Computed values

## TaMoC2 [P-6m2], substitutional Nb on the Ta site (Nb_Ta), 25% Nb substitution
DFT (r2SCAN) results
density of states within about 0.4 eV of the Fermi level: 0.500 states/eV per atom